First-principles data

compound	space group	system	functional	remark	result
trigonal BaRuV2O8	P-3m1	(10-10) facet, film thickness 14.3 Å	r2SCAN meta-GGA	-	DOS within ~0.2 eV of E_F 0.268 states/eV per atom; electron spin polarization in an energy window around E_F 26.12 %; maximum local spin moment 1.403 Bohr magnetons
tetragonal Sc2TiZn3	P4/mmm	-	r2SCAN meta-GGA	-	formation energy per atom -0.34 eV atom⁻¹
Zr2NbSi2	P4/mbm	-	PET-OMAD-S (machine-learned potential)	-	formation energy per atom -0.93 eV atom⁻¹
hexagonal YSeF	P-6m2	arsenic on the selenium site (AsSe), 5.56% As doping	r2SCAN0	doubtful: the result may have an error that comes from the set-up or the analysis	calculated max. energy gap near E_F 1.748 eV